Calculated properties

| crystal | space group | system | method | remark | result | lab value |
|---|---|---|---|---|---|---|
| WCrNi | Imma | biaxial ε$_{∥}$ = -1%, (010) plane | r²SCAN | - | maximum distance from Cr to its first-shell neighbors 2.363 angstrom; strain along the (010) plane normal 1.087 % | - |
| VMoSiGe$_{3}$ | Cm | - | HSE06 | - | computed band gap 0.00 eV | - |
| scheelite-type zirconium germanate | - | +2.25% shear, axes [100] and [001] | HSE06 | doubtful | average electron effective mass 0.99 m₀ | - |
| wurtzite aluminum arsenide | - | under uniaxial strain of +1% in the [0001] direction | rVV10 | - | hole effective mass (harmonic mean over directions) 0.240 m₀; E(ε) − E(0) 0.947 meV atom⁻¹; uniaxial stress σ (positive in tension) 1.287 GPa | - |
| zinc-blende cadmium sulfide | F$\bar{4}$3m | under uniaxial strain of +1% in the [110] direction | r²SCAN | - | hole effective mass (harmonic mean over directions) 0.366 m₀; E(ε) − E(0) 0.378 meV atom⁻¹; uniaxial stress σ (positive in tension) 0.479 GPa | unstrained CdS (phase not stated): hole mass 0.8 m_e (weighted average) |
| Pb$_{4}$Ga$_{4}$GeS$_{12}$ | P$\bar{4}$2$_{1}$c | biaxial ε$_{∥}$ = +3.6%, (001) plane | HSE06 | - | lowest zone-center optical phonon frequency (negative if imaginary) 23.26 cm-1 | - |
| Ag2Zn3Al3 | R32 | - | PET-OMat-S (machine-learned potential) | - | lowest zone-center optical phonon frequency (negative if imaginary) 61.05 cm-1 | - |
| hafnium germanate (HfGeO$_{4}$) | I$\bar{4}$m2 | - | mBJ | - | average electron effective mass 0.63 m₀ | - |
| SrNi2P2 | I4/mmm | +2.4% biaxial strain in the (110) plane | r²SCAN | - | atomic volume 17.3 Å3/atom | - |
| Y$_{2}$S$_{2}$Se | R$\bar{3}$m | - | rev-vdW-DF2 | - | density ρ 4.068 g cm⁻³; average nearest-neighbor distance ⟨d$_{NN}$⟩ 2.702 angstrom; length of lattice vector a 4.046 angstrom; c 27.71 angstrom; avg. NN distance at the Y site (6 neighbors) 2.816 angstrom | - |
| Pb$_{2}$HgS$_{2}$Te | Cm | - | PET-MAD-S 1.6 (machine-learned potential) | - | Hill shear modulus 10.03 GPa; Hill-averaged Young's modulus 25.91 GPa; VRH Poisson's ratio 0.292; longitudinal acoustic velocity (polycrystalline average) 2.156 km/s; aggregate shear-wave velocity V$_{S}$ 1.169 km/s; θ$_{D}$ from elastic constants 124.4 K | - |
| CaYAu$_{2}$Ga$_{4}$ | Amm2 | - | r²SCAN | - | density of states within about 0.2 eV of the Fermi energy 0.221 states/eV per atom | - |